Computed values

When a bilayer of H-MoSTe (S-Mo-Te from the bottom) on H-MoSTe (Te-Mo-S from the bottom) in AbA CbC stacking (atomic planes listed from the bottom, A/B/C for anions and a/b/c for cations) is calculated with optB86b-vdW (remark: not checked against measurements), the interlayer shear mode frequency in the rigid-layer approximation is 19.1 cm^-1 and the LB mode frequency (rigid-layer approximation) is 28.6 cm^-1.